DFT results

AuGaS₂ (space group #122) | PBEsol+SOC (remark: without LO-TO splitting) | highest zone-center phonon frequency 347 cm-1
HgSbP (space group #8), +0.8% uniaxial strain along [010] | rVV10 (remark: without LO-TO splitting) | highest zone-center phonon frequency 323 cm-1